perovskite cell of 8 BaTiO3 units with co-substitution of 4 Ba by Sr and 4 Ti by Hf, single SQS, relaxed to zero stress
functional: HSE06 on r2SCAN+rVV10 geometries
remark: not checked against measurements
energy relative to 0.5 perovskite BaTiO3 + 0.5 perovskite SrHfO3: 32.7 meV per formula unit